Simulation summary

tantalum oxide Ta6O13 (C2/m), under biaxial strain of +1.6% in the (001) plane
functional: rSCAN
density of states within about 0.4 eV of the Fermi level: 0.282 states/eV per atom

Al2B4N5As (P3m1), at 6 GPa
functional: PBE+D3(BJ)
density of states within about 0.4 eV of the Fermi level: 0.168 states/eV per atom

ruthenium cobalt iridium silicide RuCoIr2Si8 (P2/m), under an applied pressure of 2.5 GPa
functional: RPBE
density of states within about 0.4 eV of the Fermi level: 0.427 states/eV per atom

copper zinc oxide CuZn5O6 (P3m1)
functional: PBE
remark: doubtful
density of states within about 0.4 eV of the Fermi level: 0.249 states/eV per atom
spin polarisation near the Fermi level: -31.13 %